Simulation summary

Within DFT-r2SCAN, LaCu2Sn2 intermetallic (space group P4/nmm) is found to have a shortest Cu–Sn bond length of 2.55 angstrom and a shortest La–Cu bond length of 3.38 angstrom. Ag6In intermetallic (space group R-3) was studied in DFT-r2SCAN, where its NN Ag–Ag separation equals 2.82 angstrom and its NN In–In separation equals 2.89 angstrom. SrLa3Pt (space group P21/m) was studied in DFT-r2SCAN, where its shortest La–Pt bond length equals 2.90 angstrom and its shortest Sr–Pt bond length equals 3.23 angstrom. Within DFT-r2SCAN, NaN2HO6 (space group C2/c) is found to have a shortest H–O bond length of 1.22 angstrom, a shortest N–O bond length of 1.23 angstrom and a shortest Na–O bond length of 2.45 angstrom. Within DFT-r2SCAN, CaAuZnAl2 intermetallic (space group I4mm) is found to have a shortest Au–Zn bond length of 2.57 angstrom, a shortest Zn–Al bond length of 2.58 angstrom and a shortest Ca–Zn bond length of 3.20 angstrom. Within DFT-r2SCAN, BaRu2In9 intermetallic (space group P6/mmm) is found to have a shortest Ru–In bond length of 2.60 angstrom and a shortest Ba–In bond length of 3.86 angstrom. TiIr8 intermetallic (space group I4/mmm) was studied in DFT-r2SCAN, where its NN Ir–Ir separation equals 2.70 angstrom and its shortest Ti–Ir bond length equals 2.70 angstrom. Within DFT-r2SCAN, In2Ti2O7 (indium titanium oxide) (space group C2/m) is found to have a shortest Ti–O bond length of 1.80 angstrom and a shortest In–O bond length of 2.12 angstrom.